Simulation summary

- SiH3N(CH3)2 adsorbed on silicon-terminated CoSi2(111) with a precoverage of 4.0 cyclopentadienyl per nm², slab area 1.49 × 10⁻¹⁴ cm² per cell: r2SCAN+rVV10//rev-vdW-DF2 (remark: the layer has a lower arrangement that the search missed; a rough estimate, and no saddle) barrier to passage of the molecule through the surface layer, measured from the gas phase 0.28 eV
- SiH3Cl adsorbate on Si-terminated Mo3Si(110) bearing 7.4 Br atoms nm⁻², slab area 1.35 × 10⁻¹⁴ cm² per cell: rev-vdW-DF2 (remark: a rough estimate, and no saddle) barrier to passage of the molecule through the surface layer, measured from the gas phase 0.62 eV